First-principles data

SnTe2 in P-3m1 was studied in r2SCAN+rVV10, where its reflectance (λ = 450 nm) equals 32 %, its reflectance (λ = 550 nm) equals 41 %, its reflectance (λ = 633 nm) equals 43 % and its reflectance (λ = 650 nm) equals 45 %.